First-principles data

With r2SCAN, we obtain for perovskite CdTiO₃ in Pnma (+0.8% uniaxial strain along [001]) a longest distance from Ti to its first shell of neighbours of 1.978 Å and a mean transverse strain of -0.241 %.

Calculations on In₂HfC in P6₃/mmc with BEEF-vdW yield a volume of 19.0 Å³ per atom.